Computed values

[r2SCAN] RbCa2ReN4 in Pmn21, No. 31: electron effective mass = 2.50 m₀
[r2SCAN+U+rVV10] TlPbMnCl6 in P1, No. 1: electron effective mass = 3.20 m₀
[r2SCAN+rVV10] CdAs2 in I4122: electron effective mass = 0.22 m₀; vs lab value: electron mass 0.2 m_e
[r2SCAN+rVV10] Cs4As2O5 in Cm, No. 8: electron effective mass = 0.79 m₀
[r2SCAN] KLiCdS2 in P3m1, No. 156: electron effective mass = 0.26 m₀
[r2SCAN+U] In3UCl7 in Cm: electron effective mass = 6.20 m₀
[r2SCAN] junitoite (CaZn2Si2O7·H2O): electron effective mass = 0.46 m₀
[r2SCAN] Mg(HSO4)2 in P21/c, No. 14: electron effective mass = 0.55 m₀
[r2SCAN+rVV10] Tl2Ag2USe4 in C2/m, No. 12: electron effective mass = 3.60 m₀
[r2SCAN] Sr3ScIrO6 in R-3c, No. 167: electron effective mass = 1.40 m₀
[r2SCAN] BiSc2SbO8 in Cmmm, No. 65: electron effective mass = 0.35 m₀
[r2SCAN] Na3As in Fm-3m: electron effective mass = 0.10 m₀
[r2SCAN] YIn(AsO4)2 in I-4m2, No. 119: electron effective mass = 0.38 m₀
[r2SCAN] Y2Ga3Al3(BO3)8 in P1, No. 1: electron effective mass = 2.10 m₀
[r2SCAN+rVV10] RbCuScCl6 in C2, No. 5: electron effective mass = 10.00 m₀
[r2SCAN+rVV10] Rb2K2OAt2 in I4/mmm, No. 139: electron effective mass = 0.30 m₀